With GGA-PBEsol, we obtain for Si substituting for In (site 2 of 3) in In3Al2PSb4 (space group Cm) (1 in 9) (remark: doubtful) a substitution energy of 0.86 eV.